First-principles data

Task: estimate the r2SCAN result for ZrMg4 (space group C2/m).
Answer: atomic volume 22.5 Å³ per atom

Q: What does r2SCAN give for LaNi2GeSb (space group P4/nmm)?
A: The ΔEf is -0.76 eV per atom.

Q: What does r2SCAN give for Pd3CaAs2 (space group C2/m)?
A: The atomic volume is 18.0 Å³ per atom.

Q: What does r2SCAN+rVV10 give for V3Ca2O8 (space group C2/m)?
A: The atomic volume is 11.9 Å³ per atom.